First-principles data

[r²SCAN] Sc3Sb2Se (Immm, no. 71): Sc 3d PDOS per atom integrated over occupied states = 1.8, occupied Sc 3d band centre relative to EF = -2.89 eV, Sb 5s PDOS per atom integrated over occupied states = 1.6, occupied Sb 5s band centre relative to EF = -9.98 eV, Sb 5p PDOS per atom integrated over occupied states = 4.0, occupied Sb 5p band centre relative to EF = -3.04 eV
[r²SCAN] KRaSiO4H (P2_1, no. 4): K 3p PDOS per atom integrated over occupied states = 6.0, centre of gravity of the occupied K 3p states with respect to the top of the valence band = -12.12 eV, H 1s PDOS per atom integrated over occupied states = 0.3, centre of gravity of the occupied H 1s states with respect to the top of the valence band = -6.78 eV, Si 3p PDOS per atom integrated over occupied states = 0.9, centre of gravity of the occupied Si 3p states with respect to the top of the valence band = -3.27 eV
[r²SCAN] Zn3Ni2Ge (Fd-3m, no. 227): Ni 3d PDOS per atom integrated over occupied states = 9.0, occupied Ni 3d band centre relative to EF = -2.28 eV, Zn 3d PDOS per atom integrated over occupied states = 10, occupied Zn 3d band centre relative to EF = -7.66 eV, Ge 4s PDOS per atom integrated over occupied states = 1.6, occupied Ge 4s band centre relative to EF = -9.83 eV
[r²SCAN] CsClF4 (I4/mcm): Cs 5p PDOS per atom integrated over occupied states = 6.0, centre of gravity of the occupied Cs 5p states with respect to the top of the valence band = -5.05 eV, Cl 3p PDOS per atom integrated over occupied states = 3.5, centre of gravity of the occupied Cl 3p states with respect to the top of the valence band = -4.45 eV, F 2p PDOS per atom integrated over occupied states = 5.4, centre of gravity of the occupied F 2p states with respect to the top of the valence band = -2.52 eV